- CrLaOS2 (No. 62): r²SCAN (remark: without LO-TO splitting) highest zone-center phonon frequency 557 cm⁻¹
- MnRb2P2S6 (No. 14): r2SCAN+rVV10 (remark: without LO-TO splitting) highest zone-center phonon frequency 612 cm⁻¹
- AgLaP4O12 (No. 14): r²SCAN (remark: without LO-TO splitting) highest zone-center phonon frequency 1324 cm⁻¹
- IrCaSiO6 (No. 163): r²SCAN (remark: without LO-TO splitting) highest zone-center phonon frequency 760 cm⁻¹
- Ta-W compound Ta3W (No. 123): r²SCAN (remark: without LO-TO splitting) highest zone-center phonon frequency 187 cm⁻¹
- C3H9Cl3GaOP (No. 9): r2SCAN+rVV10 (remark: without LO-TO splitting) highest zone-center phonon frequency 3142 cm⁻¹
- Ho3TaO7 (holmium tantalum oxide) (No. 20): r²SCAN (remark: without LO-TO splitting) highest zone-center phonon frequency 898 cm⁻¹
- Ga2MoO10Se2 (No. 62): r²SCAN (remark: without LO-TO splitting) highest zone-center phonon frequency 997 cm⁻¹
- La-Ni-Pb compound La5NiPb3 (No. 193): r²SCAN (remark: has imaginary modes; without LO-TO splitting) highest zone-center phonon frequency 121 cm⁻¹
- RbTbSe2 (R-3m): r2SCAN+rVV10 (remark: without LO-TO splitting) highest zone-center phonon frequency 176 cm⁻¹
- AgCuF4 (silver copper fluoride) (No. 14): PBEsol+U (remark: without LO-TO splitting) highest zone-center phonon frequency 507 cm⁻¹
- K2ReI6 (P21/c): r2SCAN+rVV10 (remark: without LO-TO splitting) highest zone-center phonon frequency 164 cm⁻¹